Simulation summary

CuCl(110)/Ga2AsP(100) [zincblende (110)] heterointerface, coincidence cell 3 | r²SCAN+rVV10 with dielectric-dependent hybrid r²SCAN band edges (remark: this method missed its lab check) | barrier height for holes going from CuCl to Ga2AsP -0.53 eV | barrier height for electrons going from Ga2AsP to CuCl 0.67 eV
SrCO3(001)/SnWO4(100) heterointerface | r²SCAN+rVV10 with HSE06 band edges | barrier height for holes going from SrCO3 to SnWO4 -1.51 eV | barrier height for electrons going from SnWO4 to SrCO3 3.12 eV
BeTe(110)/CuBr(110) heterointerface | r²SCAN+rVV10 with dielectric-dependent hybrid r²SCAN band edges (remark: not checked against measurements) | barrier height for holes going from BeTe to CuBr 0.80 eV | barrier height for electrons going from CuBr to BeTe 0.85 eV
TiSi2 on Si(001), with segregated Sr | r²SCAN with HSE06 band edges (remark: this method failed its lab check) | Schottky barrier Φn 0.33 eV | Schottky barrier Φp 0.79 eV